Calculated properties

MnScSb2O6 (space group P-1, #2) was studied in r²SCAN+rVV10, where its net spin moment equals 0.00 μB/atom.